Relaxed structures from a DFT study of N on P's site at the B core of the 30° Shockley partial in BP (F-43m)

They can include metastable forms and reference structures, such as a clean host or a free molecule. Learned potentials proposed many of the starting structures, and made any amorphous part.

The defect in the perfect supercell (B288NP287, charge -2), relaxed in r2SCAN:
576
Lattice="16.6672 -15.714 0 16.6672 15.714 0 0 0 12.8304" pbc="T T T"
B 14.816 -10.477 -0.001
P 9.26 -8.513 -0.001
P 14.816 -8.512 -0.001
B 11.112 -7.857 -0.001
B 16.669 -7.857 -0.001
P 11.111 -5.892 -0.001
P 16.671 -5.892 -0.001
B 12.964 -5.237 -0.001
B 18.524 -5.239 -0.001
P 12.964 -3.272 -0.001
P 18.523 -3.274 -0.001
B 14.816 -2.617 -0.001
B 20.376 -2.621 -0.001
P 20.374 -0.657 -0.001
B 16.668 0.001 -0.001
B 22.227 -0.004 -0.001
P 16.667 1.966 -0.001
P 22.225 1.961 -0.001
B 18.52 2.618 -0.001
B 24.077 2.614 -0.001
P 18.519 4.583 -0.001
P 24.076 4.58 -0.001
B 20.371 5.236 -0.001
B 25.927 5.236 -0.001
P 14.813 7.203 -0.001
B 11.117 7.859 0.001
B 22.222 7.855 -0.001
B 12.963 10.47 0.001
B 15.741 -13.096 1.603
P 15.742 -11.131 1.603
P 21.298 -11.13 1.603
B 12.038 -10.478 1.603
B 17.595 -10.476 1.603
P 12.038 -8.512 1.603
P 17.596 -8.511 1.603
P 23.153 -8.511 1.602
B 8.333 -7.858 1.603
B 13.89 -7.857 1.603
B 19.449 -7.857 1.602
P 8.331 -5.893 1.603
P 13.891 -5.892 1.603
P 19.457 -5.893 1.6
P 25.011 -5.894 1.597
B 10.184 -5.237 1.603
B 15.745 -5.237 1.604
B 21.315 -5.24 1.597
B 26.856 -5.241 1.575
P 4.626 -3.275 1.602
P 10.185 -3.272 1.602
P 15.743 -3.272 1.603
P 21.305 -3.277 1.601
P 26.857 -3.283 1.597
B 6.479 -2.619 1.602
B 12.037 -2.616 1.602
B 17.597 -2.619 1.603
B 23.158 -2.626 1.6
B 28.706 -2.624 1.601
P 0.924 -0.656 1.602
P 6.48 -0.654 1.602
P 12.037 -0.651 1.602
P 17.595 -0.654 1.603
P 23.155 -0.662 1.601
P 28.705 -0.659 1.602
B 2.776 -0.001 1.602
B 8.332 0.002 1.602
B 13.888 0.007 1.601
B 19.448 -0.002 1.603
B 25.009 -0.017 1.598
B 30.556 -0.003 1.603
P 2.778 1.964 1.603
P 8.333 1.966 1.602
P 13.886 1.974 1.6
P 19.446 1.963 1.603
P 25.006 1.953 1.6
P 30.557 1.962 1.603
B 4.63 2.619 1.602
B 10.185 2.623 1.602
B 15.74 2.621 1.602
B 21.299 2.616 1.603
B 26.855 2.614 1.603
P 10.185 4.587 1.602
P 15.739 4.585 1.602
P 21.297 4.581 1.603
P 26.853 4.58 1.603
B 6.483 5.239 1.602
B 12.036 5.244 1.603
B 17.591 5.239 1.602
B 23.15 5.234 1.603
P 12.038 7.205 1.603
P 17.59 7.203 1.602
P 23.148 7.2 1.603
B 8.338 7.857 1.601
B 13.889 7.856 1.604
B 19.442 7.856 1.602
P 13.886 9.819 1.604
P 19.435 9.82 1.599
B 15.735 10.474 1.603
B 21.29 10.475 1.6
P 15.737 12.438 1.602
B 17.589 13.093 1.602
P 16.667 -13.751 3.207
B 18.519 -13.095 3.207
P 12.964 -11.132 3.207
P 18.52 -11.131 3.207
B 14.816 -10.477 3.207
B 20.373 -10.476 3.207
P 9.259 -8.513 3.207
P 14.817 -8.511 3.207
P 20.375 -8.511 3.207
B 11.111 -7.858 3.206
B 16.67 -7.857 3.207
B 22.228 -7.857 3.207
P 11.111 -5.892 3.207
P 16.674 -5.892 3.207
P 22.234 -5.894 3.207
B 7.403 -5.238 3.206
B 12.964 -5.237 3.206
B 18.531 -5.238 3.207
B 24.086 -5.241 3.207
P 7.405 -3.274 3.206
P 12.963 -3.271 3.207
P 18.525 -3.274 3.207
P 24.081 -3.278 3.207
P 29.63 -3.277 3.207
B 3.7 -2.62 3.206
B 9.258 -2.618 3.206
B 14.816 -2.615 3.207
B 20.379 -2.623 3.207
B 25.933 -2.629 3.207
P 3.702 -0.655 3.206
P 9.258 -0.653 3.206
P 20.376 -0.658 3.207
P 25.932 -0.665 3.207
P 31.482 -0.657 3.207
P 14.814 -0.649 3.207
B -0.001 -0.001 3.207
B 5.554 0 3.206
B 11.111 0.003 3.206
B 16.668 0.001 3.207
B 22.229 -0.006 3.207
B 27.781 -0.005 3.207
P 5.555 1.965 3.207
P 11.111 1.968 3.207
P 16.666 1.966 3.207
P 22.226 1.959 3.207
P 27.78 1.96 3.207
B 7.407 2.62 3.206
B 12.962 2.624 3.207
B 18.519 2.619 3.207
B 24.079 2.608 3.207
B 29.631 2.617 3.207
P 7.408 4.585 3.207
P 12.962 4.587 3.207
P 18.518 4.583 3.207
P 24.077 4.577 3.207
B 9.26 5.24 3.207
B 14.815 5.239 3.207
B 20.37 5.237 3.207
B 25.927 5.235 3.207
P 9.262 7.204 3.207
P 14.815 7.202 3.207
P 20.369 7.202 3.207
B 11.113 7.857 3.207
B 16.666 7.856 3.207
B 22.221 7.855 3.206
P 11.116 9.818 3.207
P 16.663 9.82 3.207
P 22.216 9.82 3.207
B 12.963 10.473 3.207
B 18.514 10.475 3.207
P 18.515 12.439 3.207
B 14.813 13.093 3.207
B 15.741 -13.096 4.811
P 15.742 -11.131 4.811
P 21.299 -11.13 4.811
B 12.038 -10.478 4.81
B 17.595 -10.476 4.81
P 12.038 -8.512 4.81
P 17.596 -8.511 4.811
P 23.153 -8.511 4.812
B 8.333 -7.858 4.81
B 13.89 -7.857 4.81
B 19.449 -7.857 4.811
P 8.331 -5.893 4.81
P 13.891 -5.892 4.81
P 19.457 -5.893 4.814
P 25.011 -5.894 4.817
B 10.184 -5.237 4.81
B 15.745 -5.237 4.81
B 21.315 -5.24 4.816
B 26.856 -5.241 4.839
P 4.626 -3.275 4.811
P 10.185 -3.272 4.81
P 15.743 -3.272 4.81
P 21.305 -3.277 4.813
P 26.857 -3.283 4.817
B 6.479 -2.619 4.811
B 12.037 -2.616 4.81
B 17.597 -2.619 4.81
B 23.158 -2.626 4.814
B 28.706 -2.624 4.813
P 0.924 -0.656 4.811
P 6.48 -0.654 4.811
P 12.037 -0.651 4.811
P 17.595 -0.654 4.81
P 23.155 -0.662 4.813
P 28.705 -0.659 4.812
B 2.776 -0.001 4.811
B 8.332 0.002 4.81
B 13.888 0.007 4.812
B 19.448 -0.002 4.81
B 25.008 -0.017 4.816
B 30.556 -0.003 4.811
P 2.778 1.964 4.811
P 8.333 1.966 4.811
P 13.886 1.974 4.814
P 19.446 1.963 4.81
P 25.005 1.953 4.814
P 30.557 1.962 4.811
B 4.63 2.619 4.811
B 10.185 2.623 4.811
B 15.741 2.621 4.811
B 21.299 2.616 4.81
B 26.855 2.615 4.811
P 10.186 4.587 4.811
P 15.739 4.585 4.812
P 21.297 4.581 4.81
P 26.853 4.58 4.81
B 6.483 5.239 4.811
B 12.036 5.244 4.811
B 17.591 5.239 4.811
B 23.15 5.234 4.81
P 12.038 7.205 4.811
P 17.59 7.203 4.812
P 23.148 7.2 4.81
B 8.338 7.857 4.813
B 13.889 7.857 4.81
B 19.442 7.856 4.811
P 13.887 9.819 4.811
P 19.435 9.82 4.814
B 15.735 10.474 4.811
B 21.29 10.475 4.812
P 15.737 12.438 4.812
B 17.589 13.093 4.811
P 16.667 -13.751 6.415
B 18.519 -13.096 6.415
P 12.964 -11.133 6.414
P 18.52 -11.131 6.415
B 14.816 -10.477 6.414
B 20.373 -10.475 6.415
P 9.259 -8.513 6.414
P 14.816 -8.512 6.414
P 20.375 -8.511 6.415
B 11.112 -7.857 6.414
B 16.669 -7.857 6.414
B 22.228 -7.857 6.417
P 11.111 -5.892 6.414
P 16.671 -5.892 6.414
P 22.247 -5.895 6.427
B 7.405 -5.238 6.414
B 12.964 -5.237 6.414
B 18.524 -5.238 6.414
B 24.115 -5.24 6.435
P 7.406 -3.273 6.414
P 12.964 -3.272 6.414
P 18.523 -3.274 6.414
P 24.087 -3.282 6.421
P 29.628 -3.279 6.418
B 25.942 -2.656 6.434
B 3.699 -2.621 6.415
B 9.258 -2.617 6.414
B 14.816 -2.617 6.414
B 20.376 -2.621 6.415
P 3.701 -0.656 6.415
P 9.259 -0.651 6.415
P 14.815 -0.651 6.415
P 20.374 -0.657 6.415
P 25.937 -0.677 6.427
P 31.48 -0.658 6.415
B 5.554 0 6.414
B 11.111 0.005 6.415
B 16.668 0.001 6.414
B 22.227 -0.004 6.415
B 27.781 -0.006 6.417
P 5.555 1.965 6.415
P 11.111 1.972 6.416
P 16.667 1.966 6.415
P 22.225 1.961 6.414
P 27.779 1.96 6.415
B 7.408 2.622 6.415
B 12.959 2.634 6.421
B 18.52 2.618 6.414
B 24.077 2.614 6.414
B 29.631 2.616 6.415
P 7.409 4.586 6.415
P 12.957 4.607 6.425
P 18.519 4.583 6.415
P 24.076 4.58 6.414
B 9.261 5.244 6.416
B 14.813 5.242 6.416
B 20.371 5.236 6.414
B 25.927 5.236 6.414
P 9.263 7.206 6.418
P 14.813 7.204 6.415
P 20.369 7.201 6.415
B 11.117 7.859 6.413
B 16.662 7.857 6.416
B 22.221 7.855 6.414
P 16.643 9.819 6.425
P 22.219 9.82 6.415
B 12.963 10.469 6.414
B 18.503 10.474 6.421
P 18.512 12.438 6.416
B 14.81 13.091 6.416
B 16.665 15.711 6.415
P 11.123 9.812 6.471
B 15.74 -13.098 8.018
P 15.742 -11.132 8.018
P 21.299 -11.13 8.019
B 12.038 -10.477 8.018
B 17.593 -10.477 8.018
P 12.038 -8.512 8.018
P 17.595 -8.512 8.018
P 23.151 -8.511 8.02
B 8.333 -7.858 8.018
B 13.89 -7.857 8.018
B 19.447 -7.857 8.018
P 8.332 -5.893 8.018
P 13.891 -5.892 8.018
P 19.45 -5.893 8.018
B 10.185 -5.237 8.018
B 15.744 -5.237 8.018
B 21.304 -5.24 8.02
P 4.627 -3.274 8.018
P 10.185 -3.272 8.018
P 15.743 -3.272 8.018
P 21.302 -3.276 8.019
B 6.48 -2.618 8.018
B 12.037 -2.617 8.018
B 17.596 -2.619 8.018
B 23.155 -2.624 8.021
B 28.702 -2.619 8.023
P 0.921 -0.659 8.019
P 6.481 -0.653 8.018
P 12.037 -0.651 8.018
P 17.595 -0.654 8.018
P 23.153 -0.659 8.019
P 28.704 -0.658 8.02
B 2.774 -0.002 8.019
B 8.334 0.004 8.018
B 13.889 0.005 8.018
B 19.447 -0.001 8.018
B 25.005 -0.006 8.02
B 30.553 -0.005 8.019
P 2.777 1.963 8.018
P 8.335 1.971 8.019
P 13.887 1.972 8.02
P 19.446 1.963 8.018
P 25.003 1.959 8.018
P 30.556 1.96 8.019
B 4.63 2.62 8.018
B 10.186 2.629 8.02
B 15.741 2.622 8.019
B 21.299 2.617 8.018
B 26.854 2.616 8.018
P 10.187 4.598 8.022
P 15.739 4.586 8.019
P 21.297 4.581 8.018
P 26.853 4.581 8.018
B 6.484 5.242 8.019
B 17.592 5.238 8.019
B 23.15 5.235 8.018
B 12.025 5.276 8.039
P 17.59 7.203 8.019
P 23.148 7.2 8.018
P 12.024 7.264 8.04
B 8.332 7.859 8.022
B 13.886 7.859 8.014
B 19.442 7.856 8.018
P 13.827 9.813 8.04
P 19.438 9.82 8.02
B 15.702 10.474 8.038
B 21.292 10.475 8.018
P 15.728 12.433 8.022
B 17.584 13.09 8.02
P 25.051 -5.902 8.06
P 26.878 -3.318 8.059
B 26.973 -5.323 8.226
P 16.662 -13.758 9.622
B 18.516 -13.1 9.622
P 12.964 -11.132 9.622
P 18.518 -11.133 9.622
B 14.816 -10.477 9.622
B 20.371 -10.477 9.622
P 9.26 -8.513 9.622
P 14.816 -8.512 9.622
P 20.372 -8.513 9.622
B 11.112 -7.857 9.621
B 16.669 -7.857 9.622
B 22.224 -7.858 9.622
P 11.112 -5.892 9.622
P 16.67 -5.892 9.622
P 22.227 -5.895 9.623
B 7.405 -5.238 9.622
B 12.964 -5.237 9.622
B 18.524 -5.238 9.622
B 24.077 -5.245 9.623
P 7.406 -3.273 9.622
P 12.964 -3.272 9.622
P 18.522 -3.274 9.622
P 24.082 -3.279 9.623
P 29.581 -3.319 9.623
B 3.701 -2.619 9.622
B 9.259 -2.617 9.621
B 14.816 -2.617 9.622
B 20.375 -2.621 9.622
B 25.933 -2.62 9.623
P 3.703 -0.654 9.622
P 9.259 -0.652 9.622
P 14.815 -0.651 9.622
P 20.374 -0.656 9.622
P 25.93 -0.659 9.622
P 31.465 -0.675 9.622
B 5.557 0.004 9.621
B 11.111 0.005 9.622
B 16.668 0.001 9.622
B 22.226 -0.004 9.622
B 27.779 -0.002 9.622
P 5.56 1.972 9.622
P 11.111 1.97 9.622
P 16.667 1.966 9.622
P 22.225 1.961 9.622
P 27.779 1.962 9.622
B 7.415 2.633 9.622
B 12.961 2.629 9.622
B 18.52 2.619 9.622
B 24.077 2.614 9.622
B 29.631 2.617 9.622
P 7.42 4.606 9.622
P 12.959 4.598 9.622
P 18.519 4.583 9.622
P 24.076 4.58 9.622
B 14.813 5.243 9.622
B 20.371 5.236 9.622
B 25.927 5.236 9.622
B 9.283 5.275 9.622
P 14.809 7.206 9.622
P 20.369 7.201 9.622
P 9.285 7.264 9.622
B 16.661 7.857 9.622
B 22.222 7.855 9.622
B 11.111 8.116 9.623
N 11.111 9.821 9.623
P 16.652 9.82 9.622
P 22.22 9.82 9.622
B 12.719 10.389 9.623
B 18.509 10.475 9.622
P 18.514 12.439 9.622
B 14.788 13.059 9.622
B 16.656 15.701 9.622
B 26.973 -5.324 11.02
B 15.74 -13.098 11.225
P 15.742 -11.132 11.225
P 21.299 -11.13 11.225
B 12.038 -10.477 11.225
B 17.594 -10.477 11.225
P 12.038 -8.512 11.226
P 17.595 -8.512 11.226
P 23.151 -8.51 11.225
B 8.333 -7.858 11.225
B 13.89 -7.857 11.225
B 19.447 -7.857 11.226
B 24.999 -7.855 11.222
P 8.332 -5.893 11.225
P 13.891 -5.892 11.226
P 19.45 -5.893 11.226
P 25.051 -5.902 11.186
B 10.185 -5.237 11.225
B 15.744 -5.237 11.226
B 21.304 -5.24 11.225
P 4.627 -3.274 11.225
P 10.185 -3.272 11.225
P 15.743 -3.272 11.226
P 21.302 -3.276 11.225
P 26.878 -3.319 11.185
B 6.48 -2.618 11.225
B 12.037 -2.617 11.225
B 17.596 -2.619 11.226
B 23.155 -2.624 11.224
B 28.702 -2.619 11.223
P 0.921 -0.659 11.225
P 6.481 -0.653 11.225
P 12.037 -0.651 11.225
P 17.595 -0.654 11.226
P 23.153 -0.659 11.225
P 28.704 -0.658 11.225
B 2.774 -0.002 11.225
B 8.334 0.005 11.225
B 13.889 0.005 11.225
B 19.447 -0.001 11.226
B 25.005 -0.006 11.225
B 30.553 -0.005 11.225
P 2.777 1.963 11.225
P 8.335 1.971 11.225
P 13.888 1.972 11.224
P 19.446 1.963 11.226
P 25.003 1.959 11.226
P 30.556 1.961 11.225
B 4.63 2.62 11.225
B 10.186 2.629 11.224
B 15.741 2.622 11.225
B 21.299 2.617 11.226
B 26.854 2.616 11.226
P 10.188 4.598 11.222
P 15.739 4.586 11.225
P 21.297 4.581 11.226
P 26.853 4.581 11.226
B 6.484 5.242 11.225
B 17.592 5.238 11.225
B 23.15 5.235 11.226
B 12.025 5.275 11.206
P 17.59 7.202 11.225
P 23.148 7.2 11.226
P 12.025 7.263 11.206
B 13.886 7.859 11.23
B 19.442 7.856 11.225
P 13.826 9.812 11.206
P 19.438 9.82 11.224
B 15.701 10.474 11.206
B 21.292 10.475 11.225
P 15.728 12.433 11.222
B 17.584 13.09 11.224
P 16.667 -13.751 12.829
B 18.519 -13.096 12.829
P 12.964 -11.133 12.829
P 18.52 -11.131 12.829
B 20.373 -10.475 12.829
P 20.375 -8.511 12.829
B 22.228 -7.857 12.828
P 22.246 -5.895 12.818
B 7.405 -5.238 12.829
B 24.114 -5.241 12.81
P 7.406 -3.273 12.829
P 24.086 -3.282 12.824
P 29.628 -3.279 12.827
B 25.942 -2.657 12.811
B 3.699 -2.621 12.828
B 9.259 -2.617 12.829
P 3.701 -0.656 12.828
P 9.259 -0.651 12.829
P 14.815 -0.651 12.829
P 25.937 -0.677 12.817
P 31.48 -0.658 12.829
B 5.554 0 12.829
B 11.111 0.005 12.828
B 27.78 -0.006 12.828
P 5.556 1.965 12.829
P 11.111 1.972 12.827
P 27.779 1.96 12.829
B 7.408 2.622 12.829
B 12.959 2.634 12.823
B 29.631 2.616 12.829
P 7.409 4.586 12.829
P 12.957 4.606 12.82
B 9.261 5.244 12.828
B 14.813 5.242 12.828
P 9.263 7.206 12.826
P 20.369 7.201 12.829
B 16.662 7.857 12.828
P 11.124 9.812 12.774
P 16.643 9.819 12.82
P 22.219 9.82 12.829
B 18.503 10.474 12.823
P 18.512 12.438 12.827
B 14.81 13.091 12.828
B 16.665 15.711 12.829
